1. La2 O6 W1 (I-42m): PBEsol (remark: doubtful) reciprocal of the direction-averaged inverse hole effective mass 2.165 m₀
2. AlGaN2 (P3m1): optB86b-vdW reciprocal of the direction-averaged inverse hole effective mass 0.658 m₀
3. Ag1 Cl2 Na1 (P3m1): PBEsol reciprocal of the direction-averaged inverse hole effective mass 1.428 m₀
4. Hf1 O8 Ti1 Zr2 (P-42m), +3% [001] uniaxial strain, lateral dimensions fixed: r2SCAN (remark: doubtful) reciprocal of the direction-averaged inverse hole effective mass 3.008 m₀
5. Al1 As1 Ga1 P1 (Cm), -1.5% strain applied along the [100] axis: PBEsol reciprocal of the direction-averaged inverse hole effective mass 0.222 m₀, strain energy 1.803 meV per atom, uniaxial tensile stress (negative in compression) -1.786 GPa
6. Hf2 Ni1 Pt1 Sn2 (R3m): PBEsol reciprocal of the direction-averaged inverse hole effective mass 0.521 m₀
7. ordered W<sub>0.5</sub>Mo<sub>0.5</sub>Se<sub>2</sub> (P-6m2): LDA reciprocal of the direction-averaged inverse hole effective mass 0.868 m₀
8. Ge1 Hf1 O6 Sr2 (Fm-3m): WC (remark: doubtful) reciprocal of the direction-averaged inverse hole effective mass 1.163 m₀
9. W2MoO9 (Cmmm), -1% uniaxial strain along [100]: PBE (remark: doubtful: the gap is so narrow that the bands may be inverted) reciprocal of the direction-averaged inverse hole effective mass 1.889 m₀
10. In1 O4 Sc1 Zn1 (R3m), shear strain of +4.5% between the [0001] and [1-100] directions: PBE reciprocal of the direction-averaged inverse hole effective mass 1.086 m₀, strain energy 4.174 meV per atom, shear stress τ 2.263 GPa
11. scandium tantalate (P2<sub>1</sub>): PBE (remark: doubtful) reciprocal of the direction-averaged inverse hole effective mass 3.106 m₀
12. Al1 N3 Sc2 (R3): PBE reciprocal of the direction-averaged inverse hole effective mass 0.540 m₀, modulus of rigidity (Hill average) 60.04 GPa, E<sub>Hill</sub> 158.0 GPa, C<sub>11</sub> 247.8 GPa, C<sub>12</sub> 158.7 GPa
13. Nb2 O6 Sn1 (P-3m1): r2SCAN reciprocal of the direction-averaged inverse hole effective mass 1.608 m₀
14. C7 Pb1 Si6 (R3m): r2SCAN+rVV10 reciprocal of the direction-averaged inverse hole effective mass 0.627 m₀
15. ordered AlP<sub>0.5</sub>As<sub>0.5</sub> (R3m): PBEsol reciprocal of the direction-averaged inverse hole effective mass 0.303 m₀, modulus of rigidity (Hill average) 42.49 GPa, E<sub>Hill</sub> 108.1 GPa, C<sub>11</sub> 144.3 GPa, C<sub>12</sub> 51.19 GPa
16. InBN2 (R3m): PBEsol reciprocal of the direction-averaged inverse hole effective mass 0.334 m₀